Simulation summary

PET-OMat-S (machine-learned potential) gives Mo4 Nb1 Si1 in Amm2, #38 (+1% axial strain in the [001] direction) a total energy per atom referenced to zero strain of 0.752 meV atom⁻¹ and a uniaxial stress (+ tensile, − compressive) of 1.475 GPa.
GGA-PBEsol gives magnesite (MgCO3) in R-3c (-4.5% uniaxial strain along [1-100]) a total energy per atom referenced to zero strain of 13.49 meV atom⁻¹ and a uniaxial stress (+ tensile, − compressive) of -10.09 GPa.
r²SCAN+SOC predicts that H2 Hf1 Se1 in Pmn2₁, #31 (-2% axial strain in the [100] direction) has a total energy per atom referenced to zero strain of 3.435 meV atom⁻¹ and a uniaxial stress (+ tensile, − compressive) of -4.682 GPa.
PET-OMat-S (machine-learned potential) predicts that NiSnO3 in R-3 (-2.25% uniaxial strain along [11-20]) has a total energy per atom referenced to zero strain of 3.827 meV atom⁻¹ and a uniaxial stress (+ tensile, − compressive) of -4.616 GPa.
r²SCAN gives Ca3 O1 Si1 in Imma, #74 (+1% isotropic strain within the (001) plane) a total energy per atom referenced to zero strain of 1.888 meV atom⁻¹ and a mean in-plane normal stress in the tension-positive convention of 1.438 GPa.
OFR2 gives magnesium cyanamide (MgCN₂) in P6₃/mmc, #194 (+4.5% [1-100]/[0001] shear strain) a total energy per atom referenced to zero strain of 0.099 meV atom⁻¹ and a τ_shear of 0.158 GPa.
LAK predicts that Ba1 Se2 Te1 in P4mm, #99 (+2% biaxial strain parallel to (001), zero out-of-plane strain) has a total energy per atom referenced to zero strain of 10.60 meV atom⁻¹ and a mean in-plane normal stress in the tension-positive convention of 2.466 GPa.
r²SCAN+rVV10 gives PtSnSeS2 in C2/m (-2.25% biaxial strain in the (010) plane) a total energy per atom referenced to zero strain of 3.811 meV atom⁻¹ and a mean in-plane normal stress in the tension-positive convention of -1.179 GPa.
optB88-vdW predicts that Cs2 H4 Pd1 in P4₂/mnm, #136 (+3.6% axial strain in the [001] direction) has a total energy per atom referenced to zero strain of 1.260 meV atom⁻¹ and a uniaxial stress (+ tensile, − compressive) of 0.478 GPa.
PET-OMat-S (machine-learned potential) gives Co2 Mn1 Sn3 in Cmmm, #65 (+2% isotropic strain within the (100) plane) a total energy per atom referenced to zero strain of 9.333 meV atom⁻¹ and a mean in-plane normal stress in the tension-positive convention of 3.947 GPa.
r²SCAN predicts that F6 Hg1 Mg1 Na2 in R3, #146 (+0.5% axial strain in the [1-100] direction) has a total energy per atom referenced to zero strain of 0.062 meV atom⁻¹ and a uniaxial stress (+ tensile, − compressive) of 0.299 GPa.
MACE-MPA-0 (machine-learned potential) predicts that Pb1 Si1 Sn2 in I-42d, #122 (+1% axial strain in the [110] direction) has a total energy per atom referenced to zero strain of 0.219 meV atom⁻¹ and a uniaxial stress (+ tensile, − compressive) of 0.213 GPa.
HSE predicts that Ba2 Cd3 Ge4 Mg1 in C222, #21 (-0.5% isotropic strain within the (001) plane) has a total energy per atom referenced to zero strain of 0.324 meV atom⁻¹ and a mean in-plane normal stress in the tension-positive convention of -0.449 GPa.
PET-MAD-S 1.6 (machine-learned potential) predicts that N1 Sc1 Zr1 in P-6m2, #187 (+1.5% isotropic strain within the (11-20) plane) has a total energy per atom referenced to zero strain of 5.172 meV atom⁻¹ and a mean in-plane normal stress in the tension-positive convention of 3.112 GPa.
MACE-MPA-0 (machine-learned potential) predicts that Bi1 La1 O2 Se1 in P2₁/m, #11 (+3% strain along the [001] axis, no transverse cell relaxation) has a total energy per atom referenced to zero strain of 7.237 meV atom⁻¹ and a uniaxial stress (+ tensile, − compressive) of 3.520 GPa.
SG4 gives ordered Mg₀.₅Zn₀.₅Te in I-42d, #122 (-0.5% isotropic strain within the (110) plane) a total energy per atom referenced to zero strain of 0.352 meV atom⁻¹ and a mean in-plane normal stress in the tension-positive convention of -0.334 GPa.
GGA-PBEsol predicts that Co1 H6 Lu1 in R-3m, #166 (+2.25% isotropic strain within the (0001) plane) has a total energy per atom referenced to zero strain of 4.552 meV atom⁻¹ and a mean in-plane normal stress in the tension-positive convention of 4.676 GPa.
rVV10 gives Ge1 Se1 Sn1 Te1 in P2₁/m, #11 (+2% strain along the [010] axis, no transverse cell relaxation) a total energy per atom referenced to zero strain of 2.205 meV atom⁻¹ and a uniaxial stress (+ tensile, − compressive) of 1.155 GPa.
optPBE-vdW predicts that cubic aluminum phosphide (-1.5% isotropic strain within the (111) plane) has a total energy per atom referenced to zero strain of 5.717 meV atom⁻¹ and a mean in-plane normal stress in the tension-positive convention of -2.919 GPa.
r²SCAN+D3(BJ) gives F1 Sc1 Se1 in C2/m, #12 (+2.25% biaxial strain parallel to (001), zero out-of-plane strain) a total energy per atom referenced to zero strain of 10.04 meV atom⁻¹ and a mean in-plane normal stress in the tension-positive convention of 3.809 GPa.
GGA-PBEsol gives Cs1 I1 O6 Ti1 in P312, #149 (-3% biaxial strain parallel to (0001), zero out-of-plane strain) a total energy per atom referenced to zero strain of 21.92 meV atom⁻¹ and a mean in-plane normal stress in the tension-positive convention of -7.083 GPa.
GGA-PBEsol gives As1 In6 P4 Sb1 in Cm, #8 (+3% biaxial strain parallel to (010), zero out-of-plane strain) a total energy per atom referenced to zero strain of 20.04 meV atom⁻¹ and a mean in-plane normal stress in the tension-positive convention of 3.636 GPa.
r²SCAN gives ordered Sn₀.₁Ge₀.₃Si₀.₆ in R3m, #160 (+2.4% biaxial strain parallel to (0001), zero out-of-plane strain) a total energy per atom referenced to zero strain of 15.53 meV atom⁻¹ and a mean in-plane normal stress in the tension-positive convention of 4.410 GPa.
r²SCAN+D3(BJ) predicts that CuAu-ordered copper indium sulfide (-1% isotropic strain within the (001) plane) has a total energy per atom referenced to zero strain of 1.204 meV atom⁻¹ and a mean in-plane normal stress in the tension-positive convention of -0.811 GPa.
MEAM (force field) gives osbornite (titanium nitride) (+1% isotropic strain within the (001) plane) a total energy per atom referenced to zero strain of 4.036 meV atom⁻¹ and a mean in-plane normal stress in the tension-positive convention of 6.631 GPa.
vdW-DF3-opt1 gives silicon carbide (SiC) in P-6m2, #187 (-0.5% axial strain in the [11-20] direction) a total energy per atom referenced to zero strain of 0.531 meV atom⁻¹ and a uniaxial stress (+ tensile, − compressive) of -2.342 GPa.
r²SCAN predicts that ordered NiSn₁.₂₅Ge₀.₇₅ in P-43m, #215 (+1.6% axial strain in the [001] direction) has a total energy per atom referenced to zero strain of 1.780 meV atom⁻¹ and a uniaxial stress (+ tensile, − compressive) of 1.993 GPa.
SCAN predicts that AlB2P2As in I-4m2 (+2% biaxial strain in the (001) plane, other dimensions held) has a total energy per atom referenced to zero strain of 10.49 meV atom⁻¹ and a mean in-plane normal stress in the tension-positive convention of 5.453 GPa.
Stillinger-Weber (force field) predicts that Cd5ZnSeS3Te2 in Cm (-3% biaxial strain in the (010) plane) has a total energy per atom referenced to zero strain of 17.34 meV atom⁻¹ and a mean in-plane normal stress in the tension-positive convention of -3.472 GPa.
r²SCAN+D3(BJ)-ATM gives Ba2 Ga1 Nb1 O6 in Fm-3m, #225 (+1.5% isotropic strain within the (111) plane) a total energy per atom referenced to zero strain of 6.614 meV atom⁻¹ and a mean in-plane normal stress in the tension-positive convention of 5.299 GPa.
r²SCAN gives germanium disulfide (GeS₂) in Fdd2, #43 (-0.8% axial strain in the [010] direction) a total energy per atom referenced to zero strain of 0.409 meV atom⁻¹ and a uniaxial stress (+ tensile, − compressive) of -0.494 GPa.
SevenNet-0 (machine-learned potential) predicts that As2 In4 N1 P1 in R3m, #160 (-2% axial strain in the [1-100] direction) has a total energy per atom referenced to zero strain of 1.769 meV atom⁻¹ and a uniaxial stress (+ tensile, − compressive) of -1.119 GPa.